Simulation summary

r2SCAN+rVV10 run on monoclinic Tl3In2Br6 (#12) finished: DOS(EF) (with SOC) = 0.10 per eV per atom
r2SCAN run on orthorhombic CsOsTaO6 (#74) finished: DOS(EF) (with SOC) = 0.50 per eV per atom
r2SCAN+rVV10 run on monoclinic AgBi2Se4 (#12) finished: DOS(EF) (with SOC) = 0.67 per eV per atom
r2SCAN run on orthorhombic LaMg5Sn2 (#71) finished: DOS(EF) (with SOC) = 0.38 per eV per atom